Calculated properties

PBE0-D3(BJ) gives the gas-phase reaction GeH3(iBu) → GeH3 + iBu a ΔH_diss(298 K) of the bond of 303.7 kJ mol⁻¹ and a reaction entropy at 298 K and 1 bar of 172 J/(mol K).
CCSD(T)//PBE0-D3(BJ) predicts that the gas-phase reaction LaCp2(SH) → LaCp2 + SH (remark: not checked against measurements; a large T1 diagnostic) has a ΔH_diss(298 K) of the bond of 400.2 kJ mol⁻¹.
ωB97M-V//PBE0-D3(BJ) predicts that the gas-phase reaction Sn(OMe)4 → Sn(OMe)3 + OMe (remark: not checked against measurements) has a ΔH_diss(298 K) of the bond of 297.2 kJ mol⁻¹, a ΔG_rxn at 298 K and 1 bar of 246 kJ mol⁻¹, a ΔG_rxn at 500 K and 1 bar of 208 kJ mol⁻¹ and a ΔG_rxn at 700 K and 1 bar of 171 kJ mol⁻¹.
ωB97M-V//PBE0-D3(BJ) gives the gas-phase reaction ReCp(CO)2(NCMe) → ReCp(CO)(NCMe) + CO (NCMe: acetonitrile) (remark: not checked against measurements; a ground state's spin is unsure) a ΔH_diss(298 K) of the bond of 268.9 kJ mol⁻¹, a ΔG_rxn at 298 K and 1 bar of 222 kJ mol⁻¹, a ΔG_rxn at 500 K and 1 bar of 189 kJ mol⁻¹ and a ΔG_rxn at 700 K and 1 bar of 157 kJ mol⁻¹.
ωB97M-V//PBE0-D3(BJ) predicts that the gas-phase reaction Hf(tBu)Cl3 → HfCl3 + tBu (remark: not checked against measurements) has a ΔH_diss(298 K) of the bond of 278.8 kJ mol⁻¹, a ΔG_rxn at 298 K and 1 bar of 222 kJ mol⁻¹, a ΔG_rxn at 500 K and 1 bar of 183 kJ mol⁻¹ and a ΔG_rxn at 700 K and 1 bar of 144 kJ mol⁻¹.
r²SCAN-D4//PBE0-D3(BJ) predicts that the gas-phase reaction GaEt3(NHMe2) → GaEt3 + HNMe2 (remark: this method missed its lab check) has a ΔH_diss(298 K) of the bond of 85.5 kJ mol⁻¹.
ωB97M-V//PBE0-D3(BJ) predicts that the gas-phase reaction MoH6 → MoH5 + H (remark: not checked against measurements) has a ΔH_diss(298 K) of the bond of 253.9 kJ mol⁻¹, a ΔG_rxn at 298 K and 1 bar of 215 kJ mol⁻¹, a ΔG_rxn at 500 K and 1 bar of 188 kJ mol⁻¹ and a ΔG_rxn at 700 K and 1 bar of 159 kJ mol⁻¹.
r²SCAN-D4//PBE0-D3(BJ) predicts that the gas-phase reaction Si(NH2)(NMe2)3 → Si(NMe2)3 + NH2 (remark: not checked against measurements) has a ΔH_diss(298 K) of the bond of 431.3 kJ mol⁻¹.
CCSD(T)//PBE0-D3(BJ) predicts that the gas-phase reaction Ga(dmp) → Ga + dmp (dmp: 3-dimethylaminopropyl) (remark: not checked against measurements) has a ΔH_diss(298 K) of the bond of 292.5 kJ mol⁻¹.
CCSD(T)//PBE0-D3(BJ) predicts that the gas-phase reaction GaCl2(OSiH3) → GaCl(OSiH3) + Cl (remark: not checked against measurements) has a ΔH_diss(298 K) of the bond of 408.8 kJ mol⁻¹.
PBE0-D3(BJ) gives the gas-phase reaction Ba(EtCp)2 → Ba(EtCp) + EtCp (remark: not checked against measurements) a ΔH_diss(298 K) of the bond of 358.4 kJ mol⁻¹ and a reaction entropy at 298 K and 1 bar of 202 J/(mol K).
ωB97M-V//PBE0-D3(BJ) predicts that the gas-phase reaction WO2Me2 → WO2Me + Me has a ΔH_diss(298 K) of the bond of 342.6 kJ mol⁻¹, a ΔG_rxn at 298 K and 1 bar of 294 kJ mol⁻¹, a ΔG_rxn at 500 K and 1 bar of 260 kJ mol⁻¹ and a ΔG_rxn at 700 K and 1 bar of 227 kJ mol⁻¹.
r²SCAN-D4//PBE0-D3(BJ) gives the gas-phase reaction PH2(hmds) → PH2 + hmds (hmds: bis(trimethylsilyl)amido) (remark: not checked against measurements) a ΔH_diss(298 K) of the bond of 302.7 kJ mol⁻¹.
PBE0-D3(BJ) gives the gas-phase reaction ScCl2(NEt2) → ScCl2 + NEt2 (remark: not checked against measurements) a ΔH_diss(298 K) of the bond of 362.8 kJ mol⁻¹ and a reaction entropy at 298 K and 1 bar of 182 J/(mol K).
r²SCAN-D4//PBE0-D3(BJ) gives the gas-phase reaction InF3(NH2Me) → InF3 + MeNH2 (remark: this method missed its lab check) a ΔH_diss(298 K) of the bond of 151.6 kJ mol⁻¹.
ωB97M-V//PBE0-D3(BJ) predicts that the gas-phase reaction Ba(acnac)2 → Ba(acnac) + acnac (acnac: 4-methylamino-3-penten-2-onato) (remark: not checked against measurements) has a ΔH_diss(298 K) of the bond of 430.2 kJ mol⁻¹, a ΔG_rxn at 298 K and 1 bar of 371 kJ mol⁻¹, a ΔG_rxn at 500 K and 1 bar of 328 kJ mol⁻¹ and a ΔG_rxn at 700 K and 1 bar of 286 kJ mol⁻¹.
ωB97M-V//PBE0-D3(BJ) gives the gas-phase reaction CHI3 → CI3 + H a ΔH_diss(298 K) of the bond of 384.1 kJ mol⁻¹, a ΔG_rxn at 298 K and 1 bar of 349 kJ mol⁻¹, a ΔG_rxn at 500 K and 1 bar of 324 kJ mol⁻¹ and a ΔG_rxn at 700 K and 1 bar of 298 kJ mol⁻¹.
ωB97M-V//PBE0-D3(BJ) predicts that the gas-phase reaction SnCpMe3 → SnCpMe2 + Me has a ΔH_diss(298 K) of the bond of 287.5 kJ mol⁻¹, a ΔG_rxn at 298 K and 1 bar of 241 kJ mol⁻¹, a ΔG_rxn at 500 K and 1 bar of 208 kJ mol⁻¹ and a ΔG_rxn at 700 K and 1 bar of 175 kJ mol⁻¹.
ωB97M(2)//PBE0-D3(BJ) predicts that the gas-phase reaction MoCl4(PMe3)2 → MoCl4(PMe3) + PMe3 (remark: this method missed its lab check) has a ΔH_diss(298 K) of the bond of 132.5 kJ mol⁻¹.
PBE0-D3(BJ) predicts that the gas-phase reaction HfEt(NMe2)3 → HfEt(NMe2)2 + NMe2 (remark: not checked against measurements) has a ΔH_diss(298 K) of the bond of 386.4 kJ mol⁻¹ and a reaction entropy at 298 K and 1 bar of 194 J/(mol K).
ωB97M-V//PBE0-D3(BJ) gives the gas-phase reaction Hf(NH2)3(NMe2) → Hf(NH2)3 + NMe2 (remark: not checked against measurements; a structure keeps a stray imaginary mode) a ΔH_diss(298 K) of the bond of 387.2 kJ mol⁻¹, a ΔG_rxn at 298 K and 1 bar of 334 kJ mol⁻¹, a ΔG_rxn at 500 K and 1 bar of 297 kJ mol⁻¹ and a ΔG_rxn at 700 K and 1 bar of 261 kJ mol⁻¹.
CCSD(T)//PBE0-D3(BJ) predicts that the gas-phase reaction Sb(SiMe3)Cl2 → SbCl2 + SiMe3 has a ΔH_diss(298 K) of the bond of 248.9 kJ mol⁻¹.
r²SCAN-D4//PBE0-D3(BJ) gives the gas-phase reaction PCl2(SMe) → PCl2 + SMe (remark: not checked against measurements) a ΔH_diss(298 K) of the bond of 247.6 kJ mol⁻¹.
ωB97M(2)//PBE0-D3(BJ) gives the gas-phase reaction BH3(NHMe2) → BH3 + HNMe2 (remark: this method missed its lab check) a ΔH_diss(298 K) of the bond of 155.2 kJ mol⁻¹.